Task: estimate the r2SCAN result for a Sn-for-Co substitution (site 2 of 2) in C14 Laves phase Co2Ta (1 out of 24).
Answer: lattice parameter a 4.809 angstrom, unit cell dimension c 7.872 angstrom, ⟨d_NN⟩ (dopant site, 6-fold coordination) 2.517 angstrom and change in cell volume per atom 2.626 %